DFT results

* Fe2IrRuSi4Sr2 (C222): DFT (PBEsol) (remark: doubtful) maximum spin magnetic moment on a single atom 0.254 μB
* Pd2Ni4ZnCd5 intermetallic (I4/mmm), P = 4.5 GPa: PET-OMAD-S (machine-learned potential) lowest zone-centre optic mode frequency (negative when imaginary) 80.14 cm^-1